DFT results

Q: What does DFT (r2SCAN) give for an O vacancy with 2 N in place of 2 O beside it near the interface of Al2O3 on As-terminated In0.5Ga0.5As(001) (1.0 Å into the amorphous Al2O3 from interface 1, the upper As-terminated (001) face of In0.5Ga0.5As against Al2O3) (remark: one site in one model; one charge is only metastable; the glass itself may hold the carrier; includes a wider rearrangement of the stack; its depth differs with its charge; the same calculation in HSE06 missed its lab check)?
A: The 0/-2 trap level above the In0.5Ga0.5As valence band edge is 1.05 eV.